Simulation summary

silver lanthanum gallium oxide Ag3La2GaO6 in C2/m
functional: HSE06
remark: doubtful: the cell and its end members may not have kept one structure
alloy formation enthalpy from the R-3m parent compounds AgGaO2 and AgLaO2: 100.2 meV atom⁻¹